Calculated properties

Fe1 Rh3 Ti8 (space group P4/mmm) was studied in r²SCAN with spin–orbit coupling, where its magnetic anisotropy constant equals 0.070 MJ/m³ and its magnetic anisotropy energy equals 0.079 meV per magnetic atom.
As2 Ba1 Ni6 (space group P4/mmm) was studied in r²SCAN with spin–orbit coupling, where its magnetic anisotropy constant equals -0.59 MJ/m³ and its magnetic anisotropy energy equals -0.53 meV per magnetic atom.
Within r²SCAN with spin–orbit coupling, Cu1 Fe2 Ge2 (space group Pmma) is found to have a magnetic anisotropy constant of 0.21 MJ/m³ and a magnetic anisotropy energy of 0.045 meV per magnetic atom.
Within r²SCAN with spin–orbit coupling, Li2MnIrO6 (space group C2) is found to have a magnetic anisotropy constant of 20.1 MJ/m³ and a magnetic anisotropy energy of 6.5 meV per magnetic atom.
Within r²SCAN with spin–orbit coupling, Fe9 Ge1 (space group C2/m) is found to have a magnetic anisotropy constant of 0.17 MJ/m³, a magnetic anisotropy energy of 0.014 meV per magnetic atom, a magnetic anisotropy field of 0.19 T and a bound on the energy product of 309 kJ/m³.
Br6 V1 Zr1 (space group P-31m) was studied in r²SCAN with spin–orbit coupling, where its magnetic anisotropy constant equals 0.017 MJ/m³ and its magnetic anisotropy energy equals 0.025 meV per magnetic atom.
Within r²SCAN with spin–orbit coupling, Fe3 Ti1 (space group Cmcm) is found to have a magnetic anisotropy constant of 0.31 MJ/m³, a magnetic anisotropy energy of 0.033 meV per magnetic atom, a magnetic anisotropy field of 0.62 T, a magnetic hardness parameter of 0.49 and a bound on the energy product of 324 kJ/m³.
ZrCo2RuB (space group P4/mmm) was studied in r²SCAN with spin–orbit coupling, where its magnetic anisotropy constant equals -0.38 MJ/m³ and its magnetic anisotropy energy equals -0.073 meV per magnetic atom.